Simulation summary

With a collision-limit estimate on PBE0-D3(BJ), we obtain for the gas-phase reaction SiMe3(NEtMe) → SiMe2(NEtMe) + Me (remark: not checked against measurements) an upper-bound log10 k(p→∞) at 200 °C, with k in s⁻¹ of -21.4, an upper-bound log10 k(p→∞) at 300 °C, with k in s⁻¹ of -14.5 and an upper-bound log10 k(p→∞) at 400 °C, with k in s⁻¹ of -9.6.
With r2SCAN molecular dynamics, we obtain for one impact of a neutral 5 eV H atom on Si(100)-(2×1):F with one F per dimer Si atom (incident along the normal, on a line that passes 1.31 Å from Si 2.5 Å below the top and 0.63 Å from Si 3.9 Å below the top, slab at 0 K) (remark: not checked against measurements; one trajectory, not a mean) a final kinetic energy of the scattered H atom of 4.03 eV, a fraction of incident energy retained by the reflected H of 80.6 %, an exit angle of the scattered H from the surface normal of 7 ° and a θ_scat of reflected H (measured from the incident direction) of 173 °.
With r2SCAN-D4//ωB97X-D3(BJ), we obtain for the gas-phase dissociative ionization e⁻ + W(NtBu)(NMe2) → W(NtBu)⁺ + NMe2 + 2 e⁻ (remark: not checked against measurements; a ground state's spin is unsure) a thermodynamic threshold energy at 0 K of 9.88 eV.
Calculations on Ag on Ga's site in InGaZnO4 (P2/m) (Ga and Zn ordered in rows, charge +1, spin 1/2, about Cs symmetry, nucleus: Ga with 5 O at 1.89 to 2.14 Å, 2.14 Å from the atom with the most spin) with PBEsol on HSE06 geometries yield a ⁶⁹Ga nuclear quadrupole coupling eQV_zz/h of 16.3 MHz and a Voronoi spin population of the atom of -0.004 electrons.
Calculations on MoO2Cl2 adsorbed on a full inhibitor layer of butylphosphonic acid (bound by BuPO3H2 → PC4H10O3* + ½ H2; 5.9 per nm²) on clean molybdenum (110) surface (1.54 nm² cell) with rev-vdW-DF2//r2SCAN+rVV10 (remark: not checked against measurements; the adsorbed precursor is ionized, so this holds only at about one per cell) yield an adsorption energy of the intact molecule, negative when bound of -0.65 eV.
With r²SCAN, we obtain for an O atom (bonded to 3 In; 2.82 Å from the defect) at interstitial H (charge -1; as a hydroxyl; nearest metals Ga at 2.4 Å, In at 2.7 Å, In at 2.8 Å, In at 2.8 Å and In at 3.2 Å) in In-Ga-O in the amorphous phase (In:Ga at. ratio 2:1) (remark: not checked against measurements; a learned potential made the glass; it may ionize in a larger cell; metals trap two of the electrons, and in HSE06 such forms are almost never as stable as charge +1; without the cell's charged background, about 0.2 eV higher per unit of positive charge; with the core hole its sign may differ) an O 1s binding energy shift without final-state effects, relative to the O average in the defect-free film of -0.42 eV and a defect-induced initial-state shift in the O 1s binding energy of the same atom of 0.18 eV.
With r2SCAN-D4/SMD//B3LYP-D4, we obtain for the solution-phase oxidation by HO₂⁻ of the Si–Ge linkage in SiH(SiH₃)₂–GeH₃ (a cluster mimicking SiGe, with water as solvent) (3 further explicit waters, etchant at 1 mol/L, multistep oxidation) (remark: this method missed its lab check; ωB97M-V's barriers for Ge and SiGe are far above those from measured etch rates) a Gibbs free energy barrier at 25 °C (largest rise from the reactants or any preceding minimum) of 35.3 kJ mol⁻¹ and a log10(k_Eyring/s⁻¹) per bond at 25 °C with 1 mol/L etchant of 6.6.
Calculations on the P42/nmc tetragonal modification of HfO₂ (clamped to the polar phase's (111) plane at -1% biaxial strain, in its own lowest orientation) with GGA-PBEsol (remark: the same calculation in r2SCAN+rVV10 missed its lab check) yield a relative energy (polar Pca2_1 film = 0) of 71.5 meV per formula unit.
With rev-vdW-DF2//r2SCAN+rVV10, we obtain for GaBr3 adsorbed on α-cristobalite SiO2(101) with 4.9 single silanols per nm² (coverage 0.61 per nm², intact) (remark: the same calculation in r2SCAN+rVV10 missed its lab check; counts from the monomer, though the vapour can be largely dimers) an adsorption energy, negative when adsorption is favourable of -1.02 eV.
Calculations on the surface reaction CH₂CO(ads) + O(ads) → CHCO(ads) + OH(ads) on Ru(10-15) with harmonic transition-state theory on optB88-vdW//rev-vdW-DF2 (remark: the same calculation in rev-vdW-DF2 missed its lab check on barriers; a lower path, on which other bonds change too, may exist) yield a log10 k_fwd (s⁻¹ per site, unit coverages) at 200 °C of -3.5, a log10 k_fwd (s⁻¹ per site, unit coverages) at 300 °C of -0.6, a log10 k_fwd (s⁻¹ per site, unit coverages) at 400 °C of 1.5 and a log10 kb (s⁻¹ per site, unit coverages) at 300 °C of -0.9.
Calculations on Oᵢ diffusion in hexagonal TaN (#189) (on the way O takes a site of N and pushes that atom out, at the highest saddle for diffusion in three dimensions, O next to 4 Ta and 2 N, host N displaced off the lattice sites) with r²SCAN yield an energy ħω of the lower of the two O modes transverse to the diffusion path (frozen lattice) of 71 meV and a higher O vibrational frequency ħω normal to the jump path in a rigid host lattice of 86 meV.
Calculations on an isolated [110] nanowire with a diameter of 0.66 nm, made of tetragonal NbP (#109) (10 atoms per repeat, as Nb5P5, 300 K, current along the wire) with RPBE on rescaled r2SCAN geometries (remark: not checked against measurements; partly reconstructed from the ideal cut) yield a ballistic conductance at -0.2 eV relative to the Fermi level of 3.98 G₀, a ballistic conductance at -0.1 eV relative to the Fermi level of 3.95 G₀, a ballistic conductance at +0.1 eV relative to the Fermi level of 3.20 G₀ and a ballistic conductance at +0.2 eV relative to the Fermi level of 1.66 G₀.
With HISS, we obtain for O at an interstitial site in amorphous In-Ga-Zn oxide (In:Ga:Zn = 1:1:2 at. ratio) (at a site where it rests at charge 0 as a peroxide ion, with O bonded to Ga at 1.90 Å, In at 2.47 Å, and O bonded to Ga at 1.89 Å, Zn at 2.03 Å) (remark: a learned potential made the glass; not checked against measurements, and a related check on crystals missed; a single hole may be bound too weakly; one site in one model; includes a lasting rearrangement of the glass; a lower form of another sort isn't counted) an effective Hubbard correlation energy U of the defect of -2.24 eV.
Calculations on rutile TiO₂ with 2 Ga_Ti and 1 V_O per 8-f.u. cell (lowest arrangement found, (110) film clamped to the lattice of MoO2, space group P1, the ideal rutile cell's axes a ≤ b, single domain at 0 K and fixed strain) with r2SCAN+rVV10 with PBEsol's Born charges and ε∞ (remark: this method missed its lab check; for one orientation of the dopants; the cell is polar, so this may be a frozen ferroelectric's response; r2SCAN+rVV10 missed a lab check of how strain shifts anatase's soft mode; undoped rutile TiO2 comes out much too soft) yield a polarisation response to a 1 MV/cm field normal to the film, in the more polarisable sense of 3.30 μC/cm2 and a capacitive energy density at 1 MV/cm (E ⊥ film plane, softer bias direction) of 1.66 J/cm³.
With B3LYP-D4/C-PCM, we obtain for the intermediate in the aqueous cleavage of the Ga-As bond of GaCl2(H2O)-AsH2 (a cluster model of GaAs) by acid hydrolysis with H3O⁺ (3 further explicit waters, etchant at 1 mol/L, hydrolysis; at this point: with the bond whole and no new group other than water on the metal) a length of the Ga–As bond to the leaving group of 2.457 Å.
With RPBE//r2SCAN+rVV10, we obtain for the etch reaction ZnO(s) + 2 HCl(g) + 2 THF(g) → ZnCl2(THF)2(g) + H2O(g) of bulk ZnO (P63mc) (remark: only r2SCAN+rVV10 has a lab check's verdict) a total reaction energy per atom removed of -1.38 eV.